Crystal, Symmetry, Case, Theory, Remark, Result
amorphous HfAl2O5 with one added Ru atom, -, "net charge +2, mean of the cells", r2SCAN+rVV10 on r2SCAN geometries, not checked against measurements; a learned potential made the glass; an electronic state is unsure, migration barrier over 10 Å from the lowest-energy site 3.50 eV
hexagonal Si3N4, P63/m, "β-Si3N4 structure, (10-10)[-12-10] shear, other stress components relaxed", r2SCAN meta-GGA, -, shear stress based on instantaneous area at a shear strain γ of 1.4% 1.69 GPa; shear stress based on instantaneous area at a shear strain γ of 3.5% 4.19 GPa; shear stress based on instantaneous area at a shear strain γ of 7% 8.24 GPa; shear stress based on instantaneous area at a shear strain γ of 10.5% 12.2 GPa; shear stress based on instantaneous area at a shear strain γ of 14% 16.0 GPa; shear stress based on instantaneous area at a shear strain γ of 17.5% 19.7 GPa
aqueous oxidation of the Si-As bond of Si(OH)3-AsH2 (a cluster model of arsenic-doped silicon) by H2O2, -, "1 M etchant, +3 explicit H2O, multi-step oxidation", LC-ωPBE-D3(BJ)/SMD//B3LYP-D4, this method missed its lab check; the change with temperature is unreliable, log10 of the reaction rate per bond in 1/s from the Eyring equation at 80 °C with 1 M etchant -5.1
orthorhombic TiSi2, Fddd, "In_Si, element-rich limits at μ_i = μ_i(pure element) or where a vacancy formation energy reaches zero, other compounds neglected", optB86b-vdW on r2SCAN geometries, not checked against measurements, heat of solution of bulk indium at the Ti-rich limit 0.96 eV; heat of solution of bulk indium at the Si-rich limit 1.79 eV
[SnCl2(H2O)4]2+ in water, -, S = 0 state in an octahedral environment, B3LYP-D4/C-PCM with no outer waters, -, internuclear distance of the Sn–Cl bond 2.353 angstrom; minimum Sn–O(H2O) bond distance 2.156 angstrom; greatest tin–oxygen bond length to an aqua ligand 2.174 angstrom
TiN, Fm-3m, "interstitial F, most stable site, F next to 4 Ti and 4 N, F taken from F2 gas", RPBE on rescaled r2SCAN geometries, not checked against measurements, solution energy E_sol excluding zero-point energy 2.76 eV; E_sol incl. r2SCAN ZPE 2.84 eV
reaction Co(iPr-amd)2(g) + 9 H2(g) → Co(s) + 4 HCN(g) + 12 CH4(g), -, "iPr-amd: N,N'-diisopropylacetamidinate", ωB97M-V with measured sublimation enthalpies, this method missed its lab check, 298 K reaction enthalpy -2.57 eV
organosilicate glass (SiCOH) with one methyl group to each Si (modelled as Si22C22O33H66), -, "one N2 molecule, at one cell's bottleneck, centred 1.95 Å from the nearest atom of the undisturbed glass, closest contact N to H 2.54 Å", r2SCAN+rVV10, "the glass is a bond-switching model; the top is approximate, as no saddle converged", hop distance over the barrier 4.6 angstrom; maximum host-atom displacement between the endpoints of the migration step 0.8 angstrom; energy barrier for that single jump from its higher-energy side at coarser settings 0.09 eV; energy barrier for that single jump from its lower-energy side at coarser settings 0.26 eV